First-principles data

[r2SCAN] NiAu2Zn3, (101) film, about 9 Å thick (on the ordered crystal's own axes), with Pt for the outermost Au (remark: doubtful): mean density of states in a window of roughly ±0.2 eV centred on EF = 0.327 states/eV per atom